Calculated properties

Formula & Space group & Case & Method & Remark & ω$_{max}$(Γ) [cm^-1] \\
\hline
IrCuAl2 & Fm-3m & - & vdW-DF3-opt2 & without LO-TO splitting & 313 \\
AuZn$_{3}$ intermetallic & #221 & - & r²SCAN & without LO-TO splitting & 177 \\
ScAs$_{3}$S$_{6}$ & #160 & - & rVV10 & without LO-TO splitting & 348 \\
magnesium scandium indium nitride (MgSc$_{2}$InN) & #123 & - & N12 & without LO-TO splitting & 467 \\
In$_{2}$MgGeN$_{4}$ & #6 & - & PBEsol & without LO-TO splitting & 710 \\
LuCN2F & Cmcm & - & r²SCAN & without LO-TO splitting & 2136 \\
silver barium iridium hydride (AgBaIrH$_{6}$) & #216 & - & PBEsol+D3(BJ)-ATM & without LO-TO splitting & 2003 \\
ordered In$_{0.8}$Ga$_{0.2}$P$_{0.8}$Sb$_{0.2}$ & #44 & at 6 GPa & GFN1-xTB (tight binding) & without LO-TO splitting & 401 \\
Cd2Mg3S3Se2 & Imm2 & - & r²SCAN & without LO-TO splitting & 374 \\
barium lanthanum selenide (BaLa$_{2}$Se$_{3}$) & #164 & +3.6% shear strain between [11-20] and [0001] & HSE06 & without LO-TO splitting & 195 \\
ordered SrCd$_{2}$Al$_{0.5}$In$_{0.5}$Si & #5 & on the lattice of Sr2Zn4AlInSi2 & r²SCAN & without LO-TO splitting & 410 \\
SrZrO3 & Pnma & +6.75% shear strain between [010] and [100] & r²SCAN & without LO-TO splitting & 791 \\